Calculated properties

## B19 NbPt, uniaxially strained by +1.6% along [001], zero transverse strain
r²SCAN results
remark: without LO-TO splitting
highest phonon wavenumber at q = 0 (without LO–TO splitting): 198 cm-1

## Zn2SSe (space group P-4m2), at 4.5 GPa
LDA results
remark: without LO-TO splitting
highest phonon wavenumber at q = 0 (without LO–TO splitting): 346 cm-1

## CoTeI (space group Pmmn), +0.8% uniaxial strain along [100]
r2SCAN+rVV10 results
remark: without LO-TO splitting
highest phonon wavenumber at q = 0 (without LO–TO splitting): 256 cm-1

## PdIn$_{2}$ (space group I4/mcm, No. 140), under biaxial strain of +1.6% in the (100) plane, other dimensions fixed
HSE06 results
remark: without LO-TO splitting
highest phonon wavenumber at q = 0 (without LO–TO splitting): 175 cm-1